DFT results

With DFT (PBEsol), we obtain for a (210) slab of orthorhombic HoScHg in Pnma a specific surface energy of 1.28 J m-2. With DFT (r2SCAN), we obtain for monoclinic MgSi in P21/m a density of 2.30 g/cm³, a formation energy ΔEcp relative to the most competing phases of 120 meV per atom, a cohesive energy per atom of 3.22 eV/atom and a density of states at the Fermi level of 0.21 per eV per atom.